| Compound | Space group | Case | Functional | Remark | Result | observed |
|---|---|---|---|---|---|---|
| T2-MgAl2C2 | P-3m1 | -2.4% biaxial strain in the (11-20) plane | PBEsol | - | energy relative to the unstrained cell 13.26 meV/atom; mean in-plane stress, positive in tension -7.846 GPa | - |
| Nb | Im-3m | - | GFN1-xTB (tight binding) | - | shear modulus (Hill average) 33.68 GPa; Young's modulus (Hill average) 90.97 GPa; elastic constant C11 142.0 GPa; elastic constant C12 80.96 GPa; elastic constant C44 35.96 GPa; Poisson's ratio (Hill average) 0.350 | shear modulus = 37 GPa, Young's modulus = 103 GPa (wire), C11 = 246 GPa (cubic, single crystal, 298 K), C12 = 132 GPa (single crystal, 298 K), C44 = 29 GPa (bcc, single crystal, 300 K, adiabatic), Poisson's ratio = 0.38 (bcc, 293 K) |
| rock-salt TiN | - | - | PET-OMat-S (machine-learned potential) | without LO-TO splitting | top optical phonon 486 cm-1 | - |
| HfTiO4 | I4_1/a, #88 | on the lattice of HfZrO4 | revPBE | - | theoretical band gap 2.99 eV | HfTiO4 (orthorhombic, Pbcn): optical gap = 3.42 eV (film, as deposited, indirect allowed transition, XPS Hf:Ti 0.48:0.52, optical absorption) |
| Ga3AlB2N6 | Cm | - | PBEsol | - | theoretical band gap 1.51 eV | - |
| CaSn2ZnO4 | P4mm, #99 | - | AM05 | doubtful | hole mass (harmonic mean over directions) 1.014 m_e | - |
| GeO2 | C2/c, #15 | - | PBEsol+D3 | - | energy of formation -1.57 eV/atom | GeO2 (phase not stated): formation enthalpy = -580 kJ/mol (298 K) |
| CdZnW4O10 | Amm2, #38 | - | PBEsol | - | density of states within about 0.4 eV of the Fermi level 0.296 states/eV per atom | - |
| zinc-blende SiGe | - | +1.6% biaxial strain in the (001) plane, other dimensions held | PBEsol | - | mean distance to the nearest neighbour 2.424 Å; shortest distance from Ge to its first shell of neighbours 2.424 Å; longest distance from Ge to its first shell of neighbours 2.424 Å | - |
| In2PSb | P-4m2 | +1.2% shear strain between [100] and [001] | PET-OMat-S (machine-learned potential) | without LO-TO splitting | top optical phonon 264 cm-1 | - |
| Sr2TiZrO6 | P4/mmm, #123 | - | LDA | - | theoretical smallest direct gap 2.397 eV | - |
| CdSn2GeO4 | Cm, #8 | - | LDA | doubtful | hole mass (harmonic mean over directions) 1.706 m_e | - |